Calculated properties

crystal, symmetry, case, functional, remark, result
gas-phase silylation Co(Me-amd)2 + SiH4 → Co(Me-amd)(SiH3) + HMe-amd, -, "HMe-amd: N,N'-dimethylacetamidine, Me-amd: N,N'-dimethylacetamidinate", transition-state theory with Eckart tunneling on PBE0-D3(BJ)//ωB97X-D3(BJ), not checked against measurements, log₁₀ of the rate coefficient in cm³ molecule⁻¹ s⁻¹ at 100 °C in the high-pressure limit -21.8; log₁₀ of the rate coefficient in cm³ molecule⁻¹ s⁻¹ at 200 °C in the high-pressure limit -19.7; log₁₀ of the rate coefficient in cm³ molecule⁻¹ s⁻¹ at 300 °C in the high-pressure limit -18.4; log₁₀ of the rate coefficient in cm³ molecule⁻¹ s⁻¹ at 400 °C in the high-pressure limit -17.4
near-interface W_Hf in an a-HfO2/a-SiO2 stack, -, "0.3 Å into the amorphous HfO2 from interface 2, at a site bonded to 7 O, Fermi level at the VBM of amorphous HfO2, against bcc W and hcp Hf", hybrid DFT (HSE06), one site in one model; not converged with the cell's size; a hybrid's energy for a metal is a doubtful reference; not checked against measurements, "ΔEf, charge state +2 0.43 eV; ΔEf, charge state +1 2.99 eV"
"SiH3Cl(ads) → SiH2Cl(ads) + H(ads) on C54 TiSi2(111) (Si termination, C6H6 precoverage 1.7 nm⁻²)", -, 1.82 nm² cell, optB88-vdW//rev-vdW-DF2, the same calculation in rev-vdW-DF2 missed its lab check on clean surfaces' barriers; a pose with a barely broken bond is lower; an adsorbed state may be short-lived, "intrinsic activation energy of the surface step, from the adsorbed reactant 0.02 eV"
cubic diamond (carbon), -, "substitutional germanium neighboring interstitial hydrogen, net spin 1 μB at charge 0 and 0 μB at charge -1, in a metastable form at charge 0", hybrid DFT (HSE06), the pair isn't bound at some charges; such energies were too low in their lab check, "vertical luminescence energy for conduction-band electron capture, initial defect charge 0 1.26 eV; E_abs for electron photoemission to the conduction band from q = -1 (vertical) 1.56 eV; classical (Franck-Condon) emission energy for radiative hole capture at charge -1 3.74 eV; vertical optical ionization energy, hole to the valence band, initial charge state 0 4.03 eV"
"adsorbed AlHCl → adsorbed AlH + adsorbed Cl on η2-CuAl(001) with Al/Cu termination, lattice axes labelled so that b < c < a", -, -, harmonic transition-state theory on rev-vdW-DF2, this method missed its lab check on barriers; the saddle has no imaginary mode on a rigid slab, "lg(k_fwd/s⁻¹) at 200 °C 9.0; lg(k_fwd/s⁻¹) at 300 °C 9.5; lg(k_fwd/s⁻¹) at 400 °C 9.9; 300 °C reverse rate constant per site at unit coverages, log10(k/s⁻¹) 8.6"
gaseous Ir(CO)(PF3), -, name: carbonyl(trifluorophosphine)iridium, G0W0@ωB97X-D3(BJ)//ωB97X-D3(BJ), not checked against measurements, "binding energy of occupied level 1, counted from the highest, with levels of like energy grouped 8.1 eV; binding energy of occupied level 2, counted from the highest, with levels of like energy grouped 8.6 eV; binding energy of occupied level 3, counted from the highest, with levels of like energy grouped 8.9 eV; binding energy of occupied level 4, counted from the highest, with levels of like energy grouped 9.0 eV; binding energy of occupied level 5, counted from the highest, with levels of like energy grouped 9.5 eV; binding energy of occupied level 6, counted from the highest, with levels of like energy grouped 10.0 eV"
a-InGaZnO (In:Ga:Zn = 5:1:3), -, "O atom (bonded to 1 In and 3 Zn; to 1 In and 2 Zn without the defect; 2.21 Å from the defect) at an O vacancy (charge +2; the missing O was bonded to 2 In and 2 Zn; nearest metals In at 2.1 Å, Zn at 2.4 Å, In at 2.5 Å, Zn at 2.7 Å and Zn at 2.9 Å)", DFT (r2SCAN), "not checked against measurements; a learned potential made the glass; includes a lasting rearrangement of the glass; without the cell's charged background, about 0.2 eV higher per unit of positive charge; with the core hole its sign may differ", "initial-state chemical shift of the O 1s binding energy from its mean in the defect-free film 0.19 eV; O 1s BE shift (initial state only, same atom, defective minus pristine) 0.18 eV"
the aqueous cleavage of the Si-Br bond of Si(SiH3)3-Br (a cluster model of silicon after a halogen's etch) by water (helped by F⁻), -, "3 further explicit waters, etchant at 1 mol/L, associative path", ωB97M-V/SMD//B3LYP-D4, "this method missed its lab check; rough, as its top isn't a saddle", "Gibbs free energy barrier at 25 °C (largest rise from the reactants or any preceding minimum) 22.9 kJ/mol; log10 of the pseudo-first-order Eyring rate constant per bond in s⁻¹ at 25 °C and 1 mol/L etchant 8.8; log k2 (Eyring, per bond, k2 in M⁻¹ s⁻¹, 25 °C, infinite dilution) 8.8"
α-quartz silica, P3221, "carbon-on-silicon substitution neighboring a germanium-on-silicon substitution, net spin 1 μB at charge -1 and 0 μB at charge -2", HISS, one charge is never the lowest (negative U); the same atoms are lower as another defect; such values missed their lab check, "E_rel (q = -1, from the q = -2 geometry) 1.97 eV; HR factor, q = -1, starting at the q = -2 geometry 61; effective vibrational quantum ħΩ at charge -1 along the generalized coordinate Q between charge states -1 and -2 28 meV; E_rel (q = -2, from the q = -1 geometry) 2.07 eV; HR factor, q = -2, starting at the q = -1 geometry 70; effective vibrational quantum ħΩ at charge -2 along the generalized coordinate Q between charge states -1 and -2 26 meV"
transition state for inward diffusion of N at RuAl(110) with mixed Al/Ru termination, -, "1.3 N atoms/nm², between its most stable site up to 2.15 Å deep and that 2.15 to 4.3 Å deep", rev-vdW-DF2, -, "N local-mode frequency, lower of two normal to the migration path, host frozen 315 cm^-1; N vib. freq. (fixed host, higher of 2 modes ⊥ to path) 710 cm^-1"
MgZnO2 (Pmc2₁) with 12.5% W substitution for Mg (2.6×10²¹ cm⁻³), -, "ordered alloy, periodic array of neutral dopants, at the undoped r2SCAN lattice, no spin-orbit coupling", TASK on r2SCAN geometries, not checked against measurements; the host is distorted throughout the cell, "calculated second-lowest majority-spin impurity band in the forbidden gap, mean energy relative to the valence band edge 2.54 eV; calculated onset of the second-lowest majority-spin impurity band in the band gap above the VBM 2.42 eV; calculated E_max of the second-lowest majority-spin gap-state band above the VB edge 2.70 eV; occupancy of the second-lowest majority-spin band of impurity states in the forbidden gap 100 %; on-site W contribution to the second-lowest majority-channel impurity band in the forbidden gap 68 %; contribution of the neighbors of W to the second-lowest majority-spin impurity band in the gap 21 %"
Ti2AlC, P63/mmc, interstitial Pd, RPBE on r2SCAN geometries, not checked against measurements, "dissolution energy of Pd, referenced to bulk Pd -0.17 eV"
an extra V atom in amorphous Ta36Si14N50, -, "relaxed from the largest voids, mean over sites", RPBE on r2SCAN geometries, "not checked against measurements; a learned potential made the glass; the glass settled further at some sites; an estimate, as the glass settled further at some sites", E_sol (ref. bulk V) -0.16 eV
the gas-phase dissociative ionization e⁻ + WCl5(thf) → WCl4(thf) + Cl⁺ + 2 e⁻, -, thf: tetrahydrofuran, ωB97M-V//ωB97X-D3(BJ), not checked against measurements, reaction threshold energy from thermochemistry at 0 K 15.63 eV
zinc-blende cadmium sulfide, -, interstitial iron, DFT (r2SCAN), -, Bader charge on Fe for defect charge state q = +3 1.23 e; Bader charge on Fe for defect charge state q = +2 1.03 e; Bader charge on Fe for defect charge state q = +1 0.70 e
pristine m-ZrO2(001), -, "ordered monolayer of the amine C12H27N (R-NH2 → RNH2*, R = dodecyl)", BEEF-vdW on rev-vdW-DF2 geometries, "this kind of calculation missed its lab check; at one density or more, includes a rearrangement of the surface", preferred areal density based on per-molecule energy (2.48 versus 3.73) 2.48 molecules/nm²
Ta4N5, I4/m, Re on Ta's site, DFT (r2SCAN), not checked against measurements, solution energy of Re relative to bulk Re and bulk Ta 3.35 eV
amorphous ternary oxide containing indium and gallium in a mole ratio of 2 to 1, -, "O atom (bonded to 3 In at 2.06 to 2.08 Å), defect-free, quenched sample 7", LAK on r2SCAN geometries, such values missed their lab check; a learned potential made the glass, NQCC C_Q for ¹⁷O 5.25 MHz
gas-phase dissociation Sc(NEtMe)2(OH) → Sc(NEtMe)(OH) + NEtMe, -, -, r2SCAN-D4//ωB97X-D3(BJ), not checked against measurements, dissociation energy at 0 K 3.47 eV
palladium interstitial in amorphous Hf41Si11N48, -, "relaxed from the largest voids, mean over sites", DFT (r2SCAN), a learned potential made the glass, "atoms-in-molecules (AIM) charge on Pd in its relaxed site -0.84 e; Bader atomic volume of Pd in the relaxed resting position 22.4 Å^3; Pd magnetic moment at the energy minimum 0 Bohr magnetons; shortest Pd–X distance (X = any atom), relaxed geometry 2.24 angstrom"
amorphous ternary oxide containing indium and zinc in a mole ratio of 1 to 2, -, "O atom (bonded to 1 In and 3 Zn; 3.56 Å from the defect) at an O vacancy holding one H (charge +1; as H on metal; the missing O was bonded to 4 Zn; nearest metals Zn at 1.9 Å, Zn at 1.9 Å, Zn at 2.0 Å, Zn at 2.5 Å and Zn at 3.5 Å)", HSE06 on r2SCAN geometries, such values missed their lab check; a learned potential made the glass, NQCC C_Q for ¹⁷O -1.56 MHz
amorphous silicon oxycarbide with 9% C and no H (modelled as Si42C10O64), -, "reaction Si-C + HCl → Si-Cl + H-C of one molecule with one Si-C bond, at one 1.89 Å bond picked as typical, with the attacked Si bonded to 2 O and 2 C, and the leaving C to 4 Si at angles of 82°, 112° and 120° to the bond", rev-vdW-DF2 on r2SCAN+rVV10 geometries, the same calculation in r2SCAN+rVV10 missed its lab check on reaction energies; the glass is a bond-switching model, "reaction energy ΔE referenced to the isolated molecule and the bare glass, negative if favorable 1.10 eV"
cubic yttrium oxide, -, "fluorine-on-oxygen substitution neighboring a germanium-on-yttrium substitution, charge -1, spin 1/2, on the Y site with 6 O at a mean 2.28 Å, about C1 symmetry, nucleus: Y with 6 O at 2.28 to 2.32 Å, 3.29 Å from the atom with the most spin", hybrid DFT (HSE06), the isotropic part lacks core polarization, ⁸⁹Y HFC principal value (smallest in magnitude) 0.68 MHz; ⁸⁹Y HFC principal value (middle in magnitude) 1.15 MHz; yttrium-89 principal hyperfine coupling of greatest magnitude -1.40 MHz
gaseous Co(N(CH3)2)(tmeda)Cl, -, tmeda: tetramethylethylenediamine, ωB97X-D3(BJ), -, total dipole moment 7.12 D
a single Mg adatom at an A step (with a square microfacet) of Re(0001), -, -, transition-state theory on RPBE with r2SCAN+rVV10's prefactor, "the same calculation in r2SCAN+rVV10 missed its lab check on barriers; only a scale, as the barrier is under 3 kT", "intralayer hop rate per path on the terrace, 25 °C 1.7e+11 s⁻¹; intralayer hop rate per path on the terrace, 100 °C 3e+11 s⁻¹; intralayer hop rate per path on the terrace, 250 °C 5.6e+11 s⁻¹; intralayer hop rate per path on the terrace, 400 °C 7.9e+11 s⁻¹"
"Si2H6* → SiH3SiH2* + H* elementary reaction on Si-terminated PtSi ((011) facet, axes b < a < c) with an Si precoverage of 15.8 per nm²", -, 1.58 nm² cell, harmonic transition-state theory on rev-vdW-DF2, this method missed its lab check on clean surfaces' barriers; the surface itself rearranges; the layer rearranges into a lower form than its reference; an adsorbed state may be short-lived; the search may have missed a lower arrangement of the layer, "300 °C reverse rate constant per site at unit coverages, log10(k/s⁻¹) -4.6"
"a-Al2O3 with OH (reconstructed), OH → F at 3.6 nm⁻²", -, "recoil ejection of AlF from the surface, kick along the outward normal to the group AlF as a whole with ligands that it shared with its neighbours, which has 4 Al-O and 1 F-Al bonds to the surface and whose Al lies 2.39 Å below the highest atom, 1.11 nm² cell at 0 K, one trajectory after a recoil of 28.56 eV", r2SCAN molecular dynamics, a learned potential made the glass, restoring force on AlF at 4.98 fs 6.27 eV/Å; restoring force on AlF at 10.23 fs 6.24 eV/Å; restoring force on AlF at 14.8 fs 6.26 eV/Å; restoring force on AlF at 20.57 fs 6.58 eV/Å; restoring force on AlF at 27.42 fs 6.67 eV/Å; restoring force on AlF at 34.05 fs 6.42 eV/Å
CdF2 (111), -, "reaction Cd* + 2 F* + 2 NH3(g) → Cd vacancy + CdF2(NH3)2(g) at a top Cd atom (originally bonded to 7 F), 1.50 nm² cell", HSE06-D3(BJ)//r2SCAN+rVV10, not checked against measurements, overall reaction energy per atom removed 2.71 eV
"MFM capacitor at V = 0 (film: Pca21 ZrO2 (001), both electrodes: TiN (111) with Ti termination)", -, "8 cation planes thick, rock-salt TiN strained to fit the film, abrupt single-domain model, polarization counted from cubic fluorite, with 1/2 F added for each outermost cation at its top interface, at the bottom electrode", PBEsol on r2SCAN+rVV10 geometries, "the same calculation in r2SCAN+rVV10 missed its lab check; a band edge is near the Fermi level in r2SCAN+rVV10, so carriers may spill into the film; electrons in the film probably pin an interface's barrier; includes any change in the interface's bonding", ferroelectric modulation of the electron barrier height (polarisation away from minus towards the electrode) 0.47 eV
the aqueous cleavage of the Si-H bond of SiH(SiH3)2-H (a cluster model of silicon) by HF, -, "4 further explicit waters, etchant at 1 mol/L, associative path", ωB97M-V/C-PCM//B3LYP-D4, this method missed its lab check; the change with temperature is unreliable, log10 of the pseudo-first-order Eyring rate constant per bond in s⁻¹ at 80 °C and 1 mol/L etchant -2.8
"Si(110), with one H on each top Si atom, then modified (added H: 4.8 per nm²)", -, "recoil ejection of H from the surface, kick along the outward normal to the H atom, which has 1 H-Si bond to the surface and is outermost, 1.25 nm² cell at 0 K", r2SCAN molecular dynamics, this method missed its lab check on differences between elements' cohesive energies, minimum recoil kinetic energy needed to escape the surface 3.94 eV; recoil threshold energy normalised by the frozen-atom removal energy 1.04
"2D PbS (monolayer, SnS prototype)", -, "in a form with no polar shift, on the polar form's lattice", DFT-LDA, not checked against measurements; it has no polar well, energy relative to the polar phase 0.00 meV per 4-atom cell